With LAK on r2SCAN geometries, we obtain for an In atom (bonded to 5 O; 3.58 Å from the defect) at interstitial H (charge -1; as H on metal; nearest metals In at 1.9 Å, In at 2.8 Å, In at 2.8 Å, In at 3.1 Å and In at 3.5 Å) in glassy In2O3 (remark: such values missed their lab check, which had only other elements; a learned potential made the glass; usually not the lowest form at this charge) a C_Q (e²qQ/h) of ¹¹⁵In of 280 MHz.
Calculations on an In atom (bonded to 6 O; 3.68 Å from the defect) at an O vacancy with one H 2.9 Å away (charge -1; as H on metal; the missing O was bonded to 3 In and 1 Zn; the metals nearest to the vacant site are In at 1.9 Å, In at 2.1 Å, Zn at 2.2 Å, In at 2.2 Å and In at 3.6 Å) in amorphous oxide with a metal composition of In:Ga:Zn = 4:1:1 with LAK on r2SCAN geometries (remark: such values missed their lab check, which had only other elements; a learned potential made the glass; it may ionize in a larger cell; metals trap two of the electrons, and in HSE06 such forms are almost never as stable as charge +1) yield a C_Q (e²qQ/h) of ¹¹⁵In of 114 MHz.
With HSE06 on r2SCAN geometries, we obtain for an In atom (bonded to 5 O and 1 H; to 5 O without the defect; 2.18 Å from the defect) at an O vacancy with one H 2.8 Å away (charge -1; as H on metal; the missing O was bonded to 3 In; the metals nearest to the vacant site are In at 1.5 Å, In at 1.9 Å, In at 2.3 Å, In at 2.8 Å and In at 3.4 Å) in amorphous In-Zn oxide (In:Zn = 5:1) (remark: such values missed their lab check, which had only other elements; a learned potential made the glass; metals trap two of the electrons, and in HSE06 such forms are almost never as stable as charge +1) a C_Q (e²qQ/h) of ¹¹⁵In of 203 MHz.
Calculations on an In atom (bonded to 5 O; 1.95 Å from the defect) at an O vacancy (charge +2; the missing O was bonded to 3 In; nearest metals In at 1.9 Å, In at 2.2 Å, In at 2.5 Å, In at 3.0 Å and In at 3.2 Å) in indium zinc oxide (amorphous, 2 In per 1 Zn) with LAK on r2SCAN geometries (remark: such values missed their lab check, which had only other elements; a learned potential made the glass) yield a C_Q (e²qQ/h) of ¹¹⁵In of 210 MHz.